{"compound": "weberite-type La₃TaO₇", "system": "point defect Mn_{Ta}", "method": "r2SCAN, against HSE06's band edges", "donor transition level below the conduction band minimum [eV]": 4.07, "acceptor ionization energy ΔEA from the valence band edge [eV]": 0.92, "depth of the deepest CTL from the closest band edge [eV]": 2.22}
{"compound": "(101̄0) Al3 Cu1 Sc3 Si2 surface", "space_group": "P6̄2m, No. 189", "method": "the study of adsorption in HSE06+D4 (starting from r2SCAN's structures)", "HSE06-D4 adsorption energy of CH₃ [eV]": 0.15}
{"compound": "Ge1 Ta1", "space_group": "Pnma, No. 62", "method": "r2SCAN", "mean energy for a set of vacant lattice sites [eV]": 0.56}
{"compound": "Y4GeTe4", "space_group": "C2/m", "method": "r2SCAN+rVV10", "total magnetic moment per atom [μB per atom]": 0.00}
{"compound": "Ti2 Zr1", "space_group": "P6/mmm, No. 191", "system": "no spin", "method": "r2SCAN+rVV10", "ΔHf [eV/atom]": 0.04}
{"compound": "Sc1 Sr1 Te4 Y1", "space_group": "Pnma, No. 62", "method": "HSE06", "average volume per atom [Å³/atom]": 32.6}
{"compound": "elpasolite Cs₂LiLaCl₆", "space_group": "Fm3̄m, No. 225", "method": "r2SCAN+rVV10", "calculated Eg [eV]": 5.23}
{"compound": "Mg1 N2 Zr1", "space_group": "R3̄m, No. 166", "method": "HSE06", "calculated Eg^dir [eV]": 3.17, "calculated band-gap energy (incl. SOC) [eV]": 2.01}
{"compound": "Cd1 Na2 S4 Sn1", "space_group": "I4̄2m, No. 121", "method": "r2SCAN+rVV10", "ΔHf [eV/atom]": -0.91}
{"compound": "(103) Sb1 Sn1 Tl2 surface", "space_group": "P4mm, No. 99", "method": "r2SCAN", "E_surf [J/m^2]": 0.29}
{"compound": "(110) As1 Mg1 P1 Si1 surface", "space_group": "I2₁2₁2₁, No. 24", "method": "HSE06, as a correction to r2SCAN+rVV10", "ionisation energy calculated with HSE06 [eV]": 5.68, "electron affinity (EA) from the HSE06 hybrid functional [eV]": 3.83}
{"compound": "Ba3 Mo2 O9", "space_group": "R3̄c, No. 167", "system": "point defect V_{Mo}⁰, Mo-rich", "method": "r2SCAN", "formation energy E_f [eV]": 11.84}
{"compound": "Al1 Ga7 P8", "space_group": "F4̄3m, No. 216", "method": "HSE06", "position of the strongest Raman peak above 50 cm⁻¹ (HSE06) [1/cm]": 361, "absolute Raman efficiency of the dominant line above 50 cm⁻¹ at the HSE06 level [10⁻⁹ per cm and steradian]": 364.9, "total Raman scattering efficiency above 50 cm⁻¹ (HSE06, LO modes excluded) [10⁻⁹ per cm and steradian]": 624.5, "area of the dominant Raman line normalised to that of the whole spectrum, from the HSE06 hybrid functional [%]": 58, "maximum phonon frequency ω_max at Γ (HSE06, no NAC) [1/cm]": 437}
{"compound": "Ag2 Cd1 Sn1 Te4", "space_group": "I4̄2m, No. 121", "method": "r2SCAN+rVV10", "bulk modulus K [GPa]": 44}
{"compound": "(310) Cd1 Mg1 O4 Zn2 surface", "space_group": "Pm, No. 6", "method": "r2SCAN", "E_surf [J/m^2]": 1.11}
{"compound": "BSe", "space_group": "R-3m", "method": "r2SCAN", "calculated Eg^dir [eV]": 3.37}
{"compound": "Ni16GeSi15O48", "space_group": "P1", "method": "r2SCAN+U", "total magnetic moment per atom [μB per atom]": 0.00}
{"compound": "(110) Cd1 Ge2 Ho2 surface", "space_group": "P4/mbm, No. 127", "method": "r2SCAN", "work function [eV]": 3.77}
{"compound": "C8 La8 Re1 Zn7", "space_group": "Cm, No. 8", "method": "r2SCAN", "average volume per atom [Å³/atom]": 20.1}
{"compound": "Sn2As2Te5", "space_group": "P-3m1", "method": "optB86b-vdW", "calculated Eg [eV]": 0.11}
{"compound": "(131) Ga surface", "space_group": "Cmce, No. 64", "method": "r2SCAN", "work function [eV]": 4.49, "observed": "Ga (orthorhombic, Cmce): work function 4.2 eV"}
{"compound": "Co1 Ir1", "space_group": "P6̄m2, No. 187", "method": "r2SCAN", "crystal density [g/cm3]": 16.17, "E_compound − E_competing phases [meV/atom]": 11, "cohesive energy per atom [eV/atom]": 5.91, "density of states at the Fermi level [per eV per atom]": 0.72}
{"compound": "Li1 Ni4 O5", "space_group": "C2/m, No. 12", "method": "r2SCAN", "ΔHf [eV/atom]": -1.30}
{"compound": "Ba1 O3", "space_group": "Aea2, No. 41", "method": "HSE06", "calculated Eg [eV]": 4.60}